Computed values

Calculations on Ba6BiSb2Br3 (C2/m) with r2SCAN+rVV10 yield a shortest Ba–Sb distance of 3.41 Å, a shortest Ba–Bi distance of 3.44 Å and a shortest Ba–Br distance of 3.50 Å.